With PBE0-D3(BJ)//ωB97X-D3(BJ), we obtain for gaseous BH(NH2) (name: amidohydridoboron) (remark: not checked against measurements) a vertical IP of 8.19 eV and an ionization energy (adiabatic) of 7.04 eV.